Simulation summary

| Compound | Symmetry | System | Functional | Remark | Result |
|---|---|---|---|---|---|
| the gas-phase oxidative addition Mo(CH2CHCHCH2)2 + CH4 → MoH(CH2CHCHCH2)2(CH3) | - | - | ωB97M-V//ωB97X-D3(BJ) | this method missed its lab check on activation energies; one step's saddle wasn't found in DFT | TS enthalpy at 298 K relative to separated reactants (singlet pathway, step 2 of 2) 12.7 kJ mol⁻¹ |
| Mo3Al | Pm-3n | dissolved Zn, rich limits set by the pure elements or spontaneous vacancies, ignoring other compounds | optB86b-vdW on r²SCAN geometries | the same calculation in r2SCAN missed its lab check; this route is in doubt | activation energy for Mo-vacancy-mediated diffusion at equilibrium under Mo-rich conditions, referenced to the most stable site 7.25 eV; Q (V_Mo mechanism, equilibrium, Al-rich, from the most stable site) 5.74 eV |